[r2SCAN+SOC] Hf5ZrN6 in P-62m, +2.25% uniaxial strain along [0001], other dimensions held: calculated E_g = 0.00 eV
[DFT-HSE06] ordered SnS0.6Se1.4 in #156: calculated E_g = 1.21 eV
[DFT-PBE] Al2GaIn3N6 in #156: calculated E_g = 0.25 eV
[HSE06@PBE] zinc-blende GaN in F-43m, +2.4% biaxial strain in the (110) plane: calculated E_g = 2.57 eV; vs expt.: unstrained GaN (zincblende, F-43m): band gap 3.3 eV (0 K)
[HSE03] PtSe2, sheet: calculated E_g = 1.83 eV
[r2SCAN+rVV10] Nb2S5 in I4/mmm: calculated E_g = 0.00 eV
[DFT-r2SCAN] WZrS4 in #7, at the lattice parameters of ZrWSe4: calculated E_g = 0.00 eV
[DFT-HSE06] ordered CaTe0.5Se0.5 in #123: calculated E_g = 2.37 eV
[DFT-PBE] CoRhLu2C2 in #47: calculated E_g = 0.00 eV
[B3LYP] HfTiO4 in P-421m: calculated E_g = 4.02 eV; vs expt.: HfTiO4 (orthorhombic, Pbcn): optical gap 3.42 eV (film, annealed, indirect allowed transition, XPS Hf:Ti 0.38:0.62, optical absorption)
[DFT (LDA)] Pb3AsPO8 in #160, at a pressure of 8 GPa: calculated E_g = 3.21 eV
[MS2] B2 AuCd: calculated E_g = 0.00 eV